HSE06, as a correction to r²SCAN predicts that the barium antimonate (0001) surface [P-31m] (remark: about 2.8 eV more on a face of like energy) has an electron affinity χ calculated with HSE06 of 0.76 eV and a HSE06 ionisation potential (IP) for the lowest-energy facet of 5.69 eV.
r²SCAN+rVV10 predicts that the InGeSe3 (0001) surface [R-3] has an E_vac − E_VBM of 6.1 eV.
HSEsol gives Sr8Hg8OS15 [P1] a computed E_gap of 3.1 eV.
r²SCAN+rVV10 gives BaTeF6 [Fdd2] a B_0 of 38 GPa.
DFT-r2SCAN predicts that the (100) surface of BaPd2Bi2 [P21/m] has a surface formation energy of 0.6 J/m2.
DFT-r2SCAN predicts that the Ba2Ni2Rh (0001) surface [R-3m] (non-spin-polarized) has a WF of 2.7 eV.
rev-vdW-DF2 gives CrZrTe4 [P2/m] (remark: the magnetic order is undecided) a net spin moment of 0.4 μB/atom.
MS2 predicts that Mg2NbN3 [C2/c] has a V/N of 12 Å3/atom.
DFT-r2SCAN gives YFeSi2 [P21/m] a net spin moment of 0.0 μB/atom.
DFT-r2SCAN gives K2Ni12As7 [P-6] a mass density of 7.35 g/cm^3, an energy above the convex hull of competing phases of 94 meV per atom, a cohesive energy of 3.96 eV atom⁻¹ and a DOS at E_F of 0.61 per eV per atom.
DD-r²SCANH with spin-orbit coupling gives Sc3GaO6 [Ia-3] an excess of the smallest direct bandgap over the fundamental bandgap at the DD-r2SCANH level of 0.00 eV.
an estimate of the branch point (r²SCAN+U+rVV10) gives schafarzikite-type NiSb2O4 (remark: by a rule for s and p bands) a branch-point energy E_BP above the valence-band edge of 1.38 eV.
r²SCAN+rVV10 predicts that a neutral Te vacancy (V_Te) in Sn2As2Te5 [P-3m1] has a net magnetic moment of the vacancy supercell relative to the pristine supercell of 0.00 Bohr magnetons.
r²SCAN+rVV10 predicts that the HgZn2Se3 (101) surface [Cc] has a surface formation energy of 0.5 J/m2.
r²SCAN, harmonic gives Mg7Ag2 [P-3m1] a lowest Γ-point optical phonon frequency (r2SCAN, negative if imaginary) of 47 cm⁻¹, a highest Γ-point phonon frequency without LO-TO splitting (r2SCAN) of 285 cm⁻¹, a lowest phonon frequency at cell-doubling wave vectors from r2SCAN (negative values denote imaginary modes) of 21 cm⁻¹, a frequency of the leading phonon instability in r²SCAN (negative, 0 if no mode is unstable) of 0 cm⁻¹, a max. phonon freq. (r2SCAN) of 303 cm⁻¹ and a r2SCAN phonon frequency averaged over all modes of 168 cm⁻¹.
DFT-r2SCAN gives the Zr3N (20-21) surface [P63/mmc] a surface formation energy of 1.9 J/m2.
r²SCAN+rVV10 gives Ca2Ge3O8 [C2/m] a net spin moment of 0.0 μB/atom.
r²SCAN+rVV10 gives a neutral Ga vacancy in La3GaSe2 [Immm] (Ga-rich) a formation enthalpy of 1.8 eV.
r²SCAN+rVV10 gives ZnInPSe [R3m] a rigidity modulus of 30 GPa and a Young's modulus of 79 GPa.
DFT-r2SCAN predicts that Hf2TaN4 [Fd-3m] has an enthalpy of formation of -1.6 eV atom⁻¹.
DFT-PBEsol gives the Co2NiGe2 (211) surface [Pmma] (non-spin-polarized) a WF of 4.8 eV.
r²SCAN, against HSE06's band edges predicts that C at an interstitial site (C_i) in Al2SnO5 [Cmcm] has an E_C − E_D of 1.20 eV, an acceptor energy level E_A measured from the top of the valence band of 4.00 eV and an ionisation energy of the defect's deepest level with respect to the closer band edge of 2.46 eV.
DFT-r2SCAN predicts that the YPd5Se (001) surface [P4/mmm] has an E_ads(H) from r2SCAN of -0.57 eV, a DFT-r2SCAN CO adsorption energy of -1.253 eV and a ΔE(H*) − ΔE(CO*) computed with r2SCAN of 0.68 eV.
DFT-r2SCAN predicts that Cu16CoMo7O32 [P1] has a computed E_gap of 0.1 eV.